We ran PBEsol on Pb2HfTiO6 in R3m, rhombohedral and found that its electron effective mass is 1.14 m_e. When AuSi2N3 in Cmc21 (+2.4% biaxial strain in the (100) plane, other dimensions held) is calculated with PBEsol, the electron effective mass is 0.98 m_e. We ran RPBE on HfSi3O8 in P3, trigonal (at the lattice parameters of GeSi3O8) and found that its electron effective mass is 0.84 m_e. We ran LAK on ScGaSnO5 in P2/m, monoclinic and found that its electron effective mass is 0.38 m_e. We ran LDA on rhombohedral cesium tribromogermanate in R3m, rhombohedral (+1.5% shear deformation between [0001] and [11-20]) (remark: doubtful: the result may have an error that comes from the set-up or the analysis) and found that its electron effective mass is 0.12 m_e. When LaPb2NbO6 in Pmm2, orthorhombic is calculated with PBEsol, the electron effective mass is 0.40 m_e. We ran GLLB-SC on a sheet of GeBiInTe4 (+0.5% biaxial strain in its plane) and found that its electron effective mass is 0.28 m_e. We ran PBEsol on PbAl2HfO6 in R32, rhombohedral and found that its electron effective mass is 0.87 m_e. When Li2SbNbO6 in R-3 is calculated with PBEsol, the electron effective mass is 0.72 m_e. We ran r2SCAN+D3(BJ) on AlB3N4 in Imm2, orthorhombic (at 1.5 GPa) and found that its electron effective mass is 0.62 m_e. We ran PBE on 6H-carborundum in P6_3mc, hexagonal (ε_[11-20] = +1%, uniaxial) (remark: doubtful: the k-points may have missed a band edge, or a crossing of bands) and found that its electron effective mass is 0.50 m_e. When unstrained SiC (6H, P63mc) is measured, the electron mass is 0.61 m_e. We ran GFN1-xTB (tight binding) on WMoSe4 in P-6m2, hexagonal (under biaxial strain of +0.8% in the (0001) plane) and found that its electron effective mass is 1.00 m_e. When Mo2S3Se in P3m1, trigonal (under biaxial strain of +3% in the (0001) plane) is calculated with LDA (remark: doubtful: the gap is so narrow that the bands may be inverted), the electron effective mass is 0.58 m_e. When lutetium orthoaluminate in R32, rhombohedral is calculated with LDA, the electron effective mass is 0.43 m_e. We ran PBE on Al4P3As in P-4m2, tetragonal (under biaxial strain of +2.25% in the (001) plane) and found that its electron effective mass is 0.35 m_e. When MgHgZn2Te4 in P-4m2 (-0.75% uniaxial strain along [100]) is calculated with PBE, the electron effective mass is 0.07 m_e. We ran GLLB-SC on CdZrO2Br2 in P4mm (on the lattice of PbZrO2Br2) and found that its electron effective mass is 0.50 m_e. When AlB7P8 in Imm2, orthorhombic is calculated with LAK, the electron effective mass is 0.32 m_e. We ran PBEsol on Al3BP2As2 in Pmm2 (remark: doubtful) and found that its electron effective mass is 0.36 m_e. We ran PBE on InAlO3 in R3c (+1% biaxial strain in the (0001) plane) and found that its electron effective mass is 0.27 m_e. When Sr3As4 in Fdd2 is calculated with WC, the electron effective mass is 0.33 m_e. We ran LDA on LiSbO2 in R-3m, rhombohedral (remark: doubtful) and found that its electron effective mass is 0.42 m_e. When AgYS2 in R-3m, rhombohedral (at the lattice parameters of KYS2) is calculated with GLLB-SC, the electron effective mass is 0.27 m_e. When BaPbTi2O6 in Pmm2, orthorhombic (under biaxial strain of +3% in the (001) plane) is calculated with PBE (remark: doubtful), the electron effective mass is 0.74 m_e. We ran LDA on TiSO5 in Pnma, orthorhombic (remark: doubtful) and found that its electron effective mass is 1.03 m_e. We ran PBE on TiSiC2 in P6_3mc, hexagonal (under biaxial strain of -3% in the (0001) plane) and found that its electron effective mass is 0.37 m_e. We ran PBE+D3(BJ) on WMoS4 in P-6m2, hexagonal (ε_[11-20] = -2%, uniaxial) (remark: doubtful) and found that its electron effective mass is 0.53 m_e. We ran WC on a 2D slab of dibismuth tritelluride and found that its electron effective mass is 0.10 m_e. We ran PBEsol on KTlI2 in P-3m1, trigonal and found that its electron effective mass is 0.34 m_e. We ran LDA on In3AlP3As in P3m1 (+1.5% uniaxial strain along [0001]) (remark: doubtful: the gap is so narrow that the bands may be inverted) and found that its electron effective mass is 0.04 m_e. When tetragonal perovskite barium metatitanate (ε_[001] = -3%, uniaxial) is calculated with PBE, the electron effective mass is 0.63 m_e. Experiment gives BaTiO3 (P4mm) an electron mass of 6.5 m_e (n-type). We ran PBEsol on HfZr2TiO8 in P2/m, monoclinic and found that its electron effective mass is 1.28 m_e.